First-principles data

An In atom (bonded to 6 O; 3.26 Å from the defect) at an O vacancy (charge +2; the missing O was bonded to 2 Ga and 1 Zn; nearest metals Zn at 2.3 Å, Ga at 2.5 Å, Ga at 2.7 Å, In at 3.3 Å and Ga at 3.8 Å) in low-density amorphous InGaZnO4 (5.24 g/cm³) was studied in HSE06 on r2SCAN geometries (remark: such values missed their lab check, which had only other elements; a learned potential made the glass; includes a lasting rearrangement of the glass), where its ¹¹⁵In nuclear quadrupole coupling constant (C_Q) equals -337 MHz.